Computed values

1. Sc₂BaF₈ (space group #5): r2SCAN meta-GGA (remark: signs depend on the cell's orientation) electrons' part of the Pockels coefficient (r43) 0.27 pm/V, electrons' part of the Pockels coefficient (r22) -0.47 pm/V, electrons' part of the Pockels coefficient (r41) -0.23 pm/V, electrons' part of the Pockels coefficient (r32) 0.27 pm/V, electrons' part of the Pockels coefficient (r52) -0.22 pm/V, electrons' part of the Pockels coefficient (r12) 0.06 pm/V
2. InTe (space group #160): r2SCAN and r2SCAN+rVV10 (remark: signs depend on the cell's orientation) electrons' part of the Pockels coefficient (r22) -3.39 pm/V, electrons' part of the Pockels coefficient (r33) 0.13 pm/V, electrons' part of the Pockels coefficient (r51) 0.24 pm/V, electrons' part of the Pockels coefficient (r13) 0.22 pm/V
3. BiCa₂Sr₂SbO (space group #107): r2SCAN and r2SCAN+rVV10 (remark: signs depend on the cell's orientation) electrons' part of the Pockels coefficient (r13) -0.03 pm/V, electrons' part of the Pockels coefficient (r51) -0.03 pm/V, electrons' part of the Pockels coefficient (r33) -0.22 pm/V
4. Ti₂Zn₃O₇ (space group #36): r2SCAN meta-GGA (remark: signs depend on the cell's orientation) electrons' part of the Pockels coefficient (r33) 1.67 pm/V, electrons' part of the Pockels coefficient (r42) 0.58 pm/V, electrons' part of the Pockels coefficient (r23) 0.58 pm/V, electrons' part of the Pockels coefficient (r13) 0.60 pm/V, electrons' part of the Pockels coefficient (r51) 0.58 pm/V
5. Ga₂Mg₂SrN₄ (space group #8): r2SCAN meta-GGA (remark: signs depend on the cell's orientation) electrons' part of the Pockels coefficient (r11) -0.80 pm/V, electrons' part of the Pockels coefficient (r31) -1.05 pm/V, electrons' part of the Pockels coefficient (r53) -1.01 pm/V, electrons' part of the Pockels coefficient (r62) 0.79 pm/V, electrons' part of the Pockels coefficient (r33) 0.26 pm/V, electrons' part of the Pockels coefficient (r21) 0.80 pm/V
6. ordered Mg₀.₂₅Zn₀.₇₅O (space group #31): r2SCAN meta-GGA (remark: signs depend on the cell's orientation) electrons' part of the Pockels coefficient (r33) -2.86 pm/V, electrons' part of the Pockels coefficient (r13) 0.99 pm/V, electrons' part of the Pockels coefficient (r23) 0.99 pm/V, electrons' part of the Pockels coefficient (r42) 0.97 pm/V, electrons' part of the Pockels coefficient (r51) 0.97 pm/V
7. Zn₃CaF₈ (space group #8): r2SCAN meta-GGA (remark: signs depend on the cell's orientation) electrons' part of the Pockels coefficient (r33) 0.03 pm/V, electrons' part of the Pockels coefficient (r11) -0.12 pm/V, electrons' part of the Pockels coefficient (r53) -0.04 pm/V, electrons' part of the Pockels coefficient (r62) 0.15 pm/V, electrons' part of the Pockels coefficient (r31) -0.04 pm/V, electrons' part of the Pockels coefficient (r51) -0.05 pm/V
8. LiC₅H₃O₂N₄·2H₂O (space group #1): r2SCAN and r2SCAN+rVV10 (remark: signs depend on the cell's orientation) electrons' part of the Pockels coefficient (r11) -0.39 pm/V, electrons' part of the Pockels coefficient (r43) -0.42 pm/V, electrons' part of the Pockels coefficient (r22) 0.27 pm/V, electrons' part of the Pockels coefficient (r62) -0.34 pm/V, electrons' part of the Pockels coefficient (r41) 0.33 pm/V, electrons' part of the Pockels coefficient (r32) -0.39 pm/V
9. Cu4ZrS4 (space group I-42m): r2SCAN meta-GGA (remark: signs depend on the cell's orientation) electrons' part of the Pockels coefficient (r41) 4.22 pm/V, electrons' part of the Pockels coefficient (r63) 4.08 pm/V
10. Ti₂Zn₂BaO₇ (space group #44): r2SCAN meta-GGA (remark: signs depend on the cell's orientation) electrons' part of the Pockels coefficient (r51) 1.75 pm/V, electrons' part of the Pockels coefficient (r42) 2.02 pm/V, electrons' part of the Pockels coefficient (r23) 1.85 pm/V, electrons' part of the Pockels coefficient (r13) 1.45 pm/V, electrons' part of the Pockels coefficient (r33) -1.12 pm/V
11. AlMgLa₃SrO₈ (space group #38): r2SCAN meta-GGA (remark: signs depend on the cell's orientation) electrons' part of the Pockels coefficient (r42) 0.46 pm/V, electrons' part of the Pockels coefficient (r33) -0.40 pm/V, electrons' part of the Pockels coefficient (r23) 0.49 pm/V, electrons' part of the Pockels coefficient (r13) 0.25 pm/V, electrons' part of the Pockels coefficient (r51) 0.24 pm/V
12. CaBiO3 (space group R3): r2SCAN meta-GGA (remark: signs depend on the cell's orientation) electrons' part of the Pockels coefficient (r22) -2.43 pm/V, electrons' part of the Pockels coefficient (r11) -0.81 pm/V, electrons' part of the Pockels coefficient (r33) 1.38 pm/V, electrons' part of the Pockels coefficient (r13) -1.23 pm/V, electrons' part of the Pockels coefficient (r51) -1.22 pm/V, electrons' part of the Pockels coefficient (r41) 0.00 pm/V